Simulation summary

* amorphous InGaZnO₄ with a low mass density of 4.75 g cm⁻³, In atom (bonded to 5 O; 3.22 Å from the defect) at interstitial H (charge -1; as H on metal; nearest metals Ga at 1.7 Å, In at 2.0 Å, In at 2.4 Å, In at 3.2 Å and Ga at 3.4 Å): r²SCAN (remark: not checked against measurements; a learned potential made the glass; usually not the lowest form at this charge; without the cell's charged background, about 0.2 eV higher per unit of positive charge; with the core hole its sign may differ) initial-state In 1s binding-energy shift (relative to its element's mean in the defect-free film) -0.25 eV, initial-state In 1s binding-energy shift (relative to the same atom without the defect) -0.12 eV